First-principles data

GaAs [F-43m], As vacancy at the Ga core of the Lomer dislocation, Burgers vector 1/2⟨110⟩, line along ⟨110⟩, glide plane (001), core structure: 5/7 ring, one defect per 16.0 Å of line by DFT (r2SCAN) (remark: not checked against measurements; the crystal between the cell's cores is strongly sheared) -> transition level above the bulk valence band (+1/-1, in the bulk) 0.57 eV, transition level above the bulk valence band (-1/-3, in the bulk) 0.81 eV
AlN [P63mc], H_i at the ⟨c⟩ screw threading dislocation core, Burgers vector b = [0001], ξ ∥ [0001], most stable core structure found, defect spacing of 10.0 Å along the dislocation line by DFT (r2SCAN) (remark: not checked against measurements) -> transition level above the bulk valence band (+1/-1, at the core) 2.56 eV, transition level above the bulk valence band (+1/-1, in the bulk) 2.61 eV